Calculated properties

Calculations on Zr8CrFe2Pt (space group C222, No. 21) with MACE-MPA-0 (machine-learned potential) yield an enthalpy of formation of -0.20 eV/atom.
Calculations on the (001) Co5Ni2 surface (space group C2/m, No. 12) (10.8 Å thick) with AM05 yield a work function Φ of 3.91 eV.
With B3LYP, we obtain for stannite-type Cu2ZnSnS4 a calculated width of the largest electronic gap close to EF of 1.498 eV and a calculated electronic gap between occupied and empty levels of 1.498 eV.
With HSE, we obtain for the (100) ScCoBN surface (space group P4/nmm, No. 129) (9.9 Å thick) a calculated band-gap energy of 0.00 eV.
In experiments on Ag2S (P21/c), the electron affinity is 3.66 eV. With GGA-PBEsol, we obtain for the (100) surface of Ag2S (space group P212121) (8.8 Å film) an electron affinity (EA) of 4.16 eV.
Calculations on Sc6PdSi2 (space group P-62m, No. 189) with GGA-PBEsol yield a B0 of 87 GPa.
With WC, we obtain for Cd2SPo (space group I-42d, No. 122) a Hill-averaged shear modulus GH of 12.55 GPa, a Young's modulus (Voigt–Reuss–Hill average) of 34.64 GPa, an elastic constant C11 of 58.83 GPa, an elastic constant C12 of 42.69 GPa, an elastic constant C13 of 43.23 GPa and an elastic constant C33 of 56.41 GPa.
Calculations on a (110) film of MgPd2Cu (about 11 Å thick, with aluminum in place of the outermost copper) with vdW-DF yield a density of electronic states g(E) within roughly 0.2 eV on either side of the Fermi level of 0.370 states/eV per atom.
With DFT-LDA, we obtain for the (001) NpN surface (space group Fm-3m, No. 225) (4.8 Å thick) (remark: doubtful: differences from other cells or methods may come from unequal k-meshes, smearings or other settings) a maximum local spin moment of 2.746 μ_B.
With mBEEF, we obtain for the (101) BaMg2Bi2 surface (space group I4/mmm, No. 139) (13.2 Å thick) an electron affinity (EA) of 3.74 eV.
With MACE-MPA-0 (machine-learned potential), we obtain for a neutral Ta-on-Ir antisite (next to 6 Co, 2 Ir, 2 Ta and 2 Ti) in TiTaIr2Co4 (space group Pmm2) (32-atom cell, from the pure elements) a defect formation energy of 1.03 eV.
With GGA-PBEsol, we obtain for a (11-20) film of LaAuGe (≈9-Å-thick layer with the outermost Au substituted by Ag, indices in the ordered crystal's lattice basis) an average distance from each atom to its closest neighbor of 2.736 angstrom, a distance between the outermost atomic planes of 6.767 angstrom and a nearest-neighbour distance from a substitution site to the rest of the slab of 2.533 angstrom.
Calculations on the (100) UFe4Sn2 surface (space group P4_2/mnm, No. 136) (10.6 Å thick) with DFT-LDA yield a density of electronic states g(E) within roughly 0.2 eV on either side of the Fermi level of 1.048 states/eV per atom, a spin polarization near EF of -15.08 % and a maximum local spin moment of 2.374 μ_B.
Calculations on ordered Mg0.25Zn0.75S (space group Pmm2, No. 25) with r²SCAN yield a unit cell dimension a of 3.853 angstrom, a lattice constant b of 7.719 angstrom and a unit cell dimension c of 5.460 angstrom.
With HSEsol, we obtain for VW3 (space group Immm) a calculated band-gap energy of 0.00 eV.
With DFT-LDA, we obtain for neutral antisite aluminum on the arsenic sublattice (AlAs) (next to 1 Al and 3 In) in In3GaAl2As6 (space group Cm, No. 8) (36-atom simulation cell) (remark: doubtful) a total magnetic moment per cell of 0.297 μ_B and a maximum local spin moment of 0.082 μ_B.
Calculations on In7GaP7Sb (space group Cm) with HSE yield a calculated width of the largest electronic gap close to EF of 0.524 eV and a calculated electronic gap between occupied and empty levels of 0.524 eV.
Calculations on a neutral scandium vacancy (VSc) (4-fold site) in Sc2InN (space group Cmcm, No. 63) (supercell size: 32 atoms, reference: pure elements) with GGA-PBEsol yield a defect formation energy of 3.50 eV.
With r²SCAN, we obtain for Cs2YbBrCl3 (space group Immm, No. 71) a volume per atom of 36.8 Å³/atom.
With r²SCAN, we obtain for a neutral oxygen vacancy (VO) (next to 1 Li and 1 Ta) in LiBa3Ta2O9 (space group P-3m1, No. 164) (30-atom simulation cell) a mean outward relaxation of the nearest neighbours around the defect of 0.277 angstrom and a largest atomic shift in the host crystal of 0.477 angstrom.
Calculations on Cu2MnSiS4 (space group I-42m, No. 121) with PBEsol+DMFT yield a largest persistent d-electron local moment in the paramagnet of 4.769 μ_B and a max. instantaneous d moment of 4.794 μ_B.
Calculations on GaAl4P2As3 (space group I-4m2, No. 119) with PET-MAD-S 1.6 (machine-learned potential) yield a min. optical phonon freq. at Γ (imag. as negative) of 75.77 1/cm.
With r2SCAN+rVV10, we obtain for the (10-11) SrMn2F6 surface (space group P-31m, No. 162) (7.0 Å thick) an electron affinity (EA) of 2.24 eV.
With GGA-PBEsol, we obtain for a (11-20) film of Pt2PdTe6 (film thickness ca. 10 Å, Miller–Bravais indices {10-10} in the hexagonal parent, Se substitution at the outermost Te positions) a density of electronic states g(E) within roughly 0.2 eV on either side of the Fermi level of 0.498 states/eV per atom.
With GGA-PBEsol, we obtain for Sc3Pd2 (space group R-3, No. 148) a density of electronic states g(E) within roughly 0.4 eV on either side of the Fermi level of 1.097 states/eV per atom.
Calculations on Lu substituting for Mn (14-fold site) in Mn3N2 (space group P4/mmm) (1 in 24) with r²SCAN yield a density of electronic states g(E) within roughly 0.4 eV on either side of the Fermi level of 0.313 states/eV per atom, a spin polarization near EF of -4.29 %, a total magnetic moment per cell of 4.04 μ_B and a maximum local spin moment of 3.570 μ_B.
Calculations on molybdenum-site niobium (NbMo) (site 1 of 3) in ordered W0.125Mo0.875 (space group R-3m, No. 166) (substitution level 1/28) with HSE (remark: doubtful: it includes the strain energy of another functional's geometry) yield an energy of substitution of -0.43 eV.
With GGA-PBEsol, we obtain for ScPt2Zn (space group P6_3/mmc, No. 194) (remark: without LO-TO splitting) a highest-frequency Γ mode without LO–TO splitting of 223 1/cm.
Calculations on ordered Ti5Ta0.5Nb0.5 (space group C2/m, No. 12) with optB88-vdW (remark: doubtful: it includes the strain energy of another functional's geometry) yield a Ti5Ta–Ti5Nb mixing energy (Cmmm endmembers as reference) of 0.507 meV per atom.
Calculations on a neutral Ta-on-Hf antisite in Hf2TaNb3C6 (space group P-3m1) (36-atom cell) with r²SCAN yield a density of electronic states g(E) within roughly 0.4 eV on either side of the Fermi level of 0.303 states/eV per atom.
With BEEF-vdW, we obtain for the (110) Ca5Zn4Ge surface (space group P4/mmm, No. 123) (10.1 Å thick) a work function Φ of 3.31 eV.
Calculations on KYRuH6 (space group F-43m) with HSE yield a calculated width of the largest electronic gap close to EF of 3.674 eV and a calculated electronic gap between occupied and empty levels of 3.674 eV.